{"compound": "the gas-phase dissociation Ti(O)H2 → Ti(O)H + H", "method": "B2GP-PLYP-D3(BJ)//ωB97X-D3(BJ)", "remark": "not checked against measurements", "bond dissociation energy at 0 K [eV]": 2.70}
{"compound": "model 2 of a 4H-SiC slab with SiO₂-covered polar surfaces", "system": "C dangling bond (backed by three Si, a C adatom over a second-layer C) (charge 0; spin moment 1 μB; 0.4 Å into the amorphous SiO2 from the interface at the Si face (0001) of 4H-SiC; nearest its centre are C at 0.0 Å, Si at 2.0 Å and Si at 2.0 Å) in a stack", "method": "PBEsol on HSE06 geometries", "remark": "atoms' shifts narrowly missed their lab check; one small model of the interface", "initial-state C 1s binding-energy shift caused by the defect (one atom 0.0 Å from the defect's centre) [eV]": 0.34, "initial-state Si 2p binding-energy shift caused by the defect (mean over 3 atoms 2.0 Å from the defect's centre) [eV]": 0.04, "initial-state C 1s binding-energy shift caused by the defect (one atom 2.2 Å from the defect's centre) [eV]": 0.43, "initial-state O 1s binding-energy shift caused by the defect (one atom 3.4 Å from the defect's centre, the lower in value of 2 sorts there) [eV]": -0.10, "initial-state O 1s binding-energy shift caused by the defect (one atom 3.4 Å from the defect's centre, the higher in value of 2 sorts there) [eV]": -0.02, "initial-state O 1s binding-energy shift caused by the defect (one atom 3.5 Å from the defect's centre, the lower in value of 2 sorts there) [eV]": -0.10}